Simulation summary

ordered Cd0.5Zn0.5Se0.5S0.5 (I212121, orthorhombic)
functional: PBE
density: 4.853 g/cc
average nearest-neighbor distance ⟨d_NN⟩: 2.458 Å
cell length a: 5.792 Å
lattice constant b: 5.803 Å
lattice parameter c: 11.76 Å
average distance from S to its 4 nearest neighbors: 2.473 Å